Simulation summary

| formula | symmetry | system | functional | remark | result |
|---|---|---|---|---|---|
| quartz-type germanium oxide | - | Ta in an interstitial position | DD-RSH-CAM | this charge state isn't settled | minimum Ta–O interatomic distance in charge state +5 1.78 angstrom; minimum Ta–O interatomic distance in charge state +3 1.78 angstrom; minimum Ta–O interatomic distance in charge state +1 1.80 angstrom |
| disilicon dinitride oxide | Cmc2$_{1}$, No. 36 | Ta in an interstitial position | DD-RSH-CAM | - | minimum Ta–O interatomic distance in charge state -2 1.88 angstrom; minimum Ta–N interatomic distance in charge state -3 2.24 angstrom; minimum Ta–N interatomic distance in charge state -5 2.20 angstrom |
| IGZO | R3m, No. 160 | Ta atom occupying a Zn lattice site | r²SCAN | - | minimum Ta–O interatomic distance in charge state +3 1.87 angstrom; magnitude of the Ta displacement from its lattice site for defect charge +3 0.04 angstrom |
| cubic yttrium(III) oxide | Ia-3, No. 206 | Ta atom occupying an Y lattice site, Wyckoff 24d, CN = 6 (O), d$_{avg}$ = 2.28 Å | DD-RSH-CAM | - | minimum Ta–O interatomic distance in charge state +2 1.97 angstrom; magnitude of the Ta displacement from its lattice site for defect charge +2 0.04 angstrom; minimum Ta–O interatomic distance in charge state +1 2.00 angstrom; magnitude of the Ta displacement from its lattice site for defect charge +1 0.04 angstrom; minimum Ta–O interatomic distance in charge state 0 1.96 angstrom; magnitude of the Ta displacement from its lattice site for defect charge 0 0.55 angstrom |